{"compound": "Hf3ZrS7Se", "space_group": "Pm", "system": "V substituting for Hf (site 2 of 3), 1 in 6", "method": "r2SCAN+rVV10", "net spin moment of the cell [μB]": 1.044, "largest spin moment on one atom [μB]": 1.259}
{"compound": "Cr23C6", "space_group": "Fm-3m", "system": "Mn substituting for Cr (3-fold site), 1 in 23", "method": "optB88-vdW", "density of states within about 0.4 eV of the Fermi level [states/eV per atom]": 0.869}
{"compound": "SnHg3Se4", "space_group": "Pmn21", "system": "(110) surface, 11.4 Å film", "method": "rev-vdW-DF2", "computed band gap [eV]": 1.0}
{"compound": "(100) tetragonal Nb7Ru surface", "space_group": "I4/mmm", "system": "6.9 Å slab", "method": "HSE06", "computed band gap [eV]": 0.0}
{"compound": "(100) monoclinic MoTa3 surface", "space_group": "C2/m", "system": "9.2 Å slab", "method": "r²SCAN", "mean distance to the nearest neighbour [Å]": 2.714, "distance between the film's outermost nuclei [Å]": 6.740, "shortest distance between two atoms [Å]": 2.693}
{"compound": "rhombohedral Al4Pt3Rh", "space_group": "R3", "system": "neutral antisite rhodium on the platinum sublattice, periodic cell with 32 atoms", "method": "MS-B86bl", "density of states within about 0.4 eV of the Fermi level [states/eV per atom]": 0.433}
{"compound": "B2 CoFe", "system": "vanadium dopant on a cobalt site, sublattice concentration 1/16", "method": "PBEsol", "remark": "doubtful", "lattice constant a [Å]": 2.803, "mean distance from the doped site to its 8 nearest neighbours [Å]": 2.430, "change in volume per atom [%]": 0.097}
{"compound": "monoclinic P3W2", "space_group": "C2/m", "method": "PBEsol", "computed band gap [eV]": 0.0}
{"compound": "CoPt2Cu", "space_group": "R-3m", "method": "BEEF-vdW", "density of states within about 0.2 eV of the Fermi level [states/eV per atom]": 0.897, "mean Fermi velocity [10⁵ m/s]": 4.111, "spin polarisation near the Fermi level [%]": -58.91, "largest spin moment on one atom [μB]": 1.911}
{"compound": "YSc3Al2N6", "space_group": "Pm", "method": "PET-MAD-S 1.6 (machine-learned potential)", "formation energy [eV per atom]": -1.8}
{"compound": "monoclinic Ca2O8Ru3", "space_group": "C2/m", "method": "HSE06", "largest spin moment on one atom [μB]": 1.356}
{"compound": "(100) tetragonal Sc5SiTe4 surface", "space_group": "I4/m", "system": "4.5 Å slab", "method": "HSE06", "work function [eV]": 3.5}